Ba2Zn4Ga3Ge (C222) was studied in HSE06 hybrid DFT, where its average DOS within approximately ±0.4 eV of the Fermi level equals 0.386 states/eV per atom. Ca<sub>3</sub>LaInSnGe<sub>4</sub> (Pm) was studied in MS2 (remark: doubtful: it includes the strain energy of another functional's geometry), where its La<sub>4</sub>InSnGe<sub>4</sub>–Ca<sub>4</sub>InSnGe<sub>4</sub> mixing energy (P4/m endmembers as reference) equals -6.969 meV per atom. the RuCoCuAl(110) surface (F-43m) (6.1 Å film) was studied in DFT (PBEsol), where its calculated band gap equals 0.00 eV. Within r2SCAN+rVV10, a substitutional Na impurity at the K site in FrKCl<sub>2</sub> (R-3m) (1 in 7) is found to have a substitutional energy of 0.55 eV. A neutral Ga-on-Pd antisite (site 1 of 5) in Pd12GaSb3 (P4/mmm) (32-atom cell) was studied in DFT (PBEsol), where its average DOS within approximately ±0.4 eV of the Fermi level equals 0.559 states/eV per atom. A substitutional Pd impurity at the Pt site (site 1 of 2) in Pt<sub>4</sub>Au<sub>3</sub> (R-3m) (25% Pd) was studied in DFT-LDA, where its average DOS within approximately ±0.4 eV of the Fermi level equals 1.021 states/eV per atom. A neutral missing F atom in AcCN<sub>2</sub>F (P2<sub>1</sub>/m) (40-atom cell, from the pure elements) was studied in DFT (PBEsol), where its defect formation energy equals 6.15 eV. Within MACE-MPA-0 (machine-learned potential), Cr<sub>2</sub>Pd<sub>3</sub>Pt<sub>3</sub> (Fmmm) is found to have a K<sub>0</sub> of 202 GPa.